Calculated properties

Task: estimate the r2SCAN+rVV10 result for a surface Si atom (bonded to 3 Si, and to O of the adsorbate; level with the adsorbate-free surface's top heavy atom) beside reacted MoO2Cl2 (turned into Cl2HMoO2 (with H from the slab, on Si)) on H-capped Si(110) with H bonded 1:1 to the top-layer Si atoms (coverage 0.80 per nm²) (remark: other products may be lower).
Answer: Si–Si bond length 2.35 Å and interatomic distance of the Si-O bond (substrate to adsorbate) 1.67 Å